RbCaBr3 (Pnma); r2SCAN+rVV10; rms displacement at 298 K (Rb, a): 0.184 Å; rms displacement at 298 K (Rb, b): 0.185 Å; rms displacement at 298 K (Rb, c): 0.209 Å; rms displacement at 298 K (Ca, a): 0.125 Å; rms displacement at 298 K (Ca, b): 0.129 Å; rms displacement at 298 K (Ca, c): 0.136 Å
gadolinium bismuth oxide (Gd3BiO7) (Cmcm); r²SCAN; rms displacement along one axis at 0 K (Gd): 0.032 Å; rms displacement along one axis at 0 K (Bi): 0.026 Å; rms displacement along one axis at 0 K (O): 0.058 Å